| crystal | space group | case | functional | indium-115 quadrupole coupling constant eQV_zz/h [MHz] | asymmetry of the EFG tensor | site spin magnetisation (Voronoi-cell integration) [electrons] | s-orbital spin population in the atom's PAW sphere [electrons] | p contribution to the site's PAW-sphere spin magnetisation [electrons] | Nd↑ − Nd↓ in the atom's PAW sphere [electrons] |
|---|---|---|---|---|---|---|---|---|---|
| bixbyite indium(III) oxide | Ia-3 | Al_In-N_O pair, charge +2, spin 1/2, on the In site with 6 O at a mean 2.19 Å, about C1 symmetry, nucleus: In with 6 O at 2.10 to 2.28 Å, 3.18 Å from the atom with the most spin | HSE06 | 197 | 0.45 | 0.005 | 0.002 | 0.003 | 0.002 |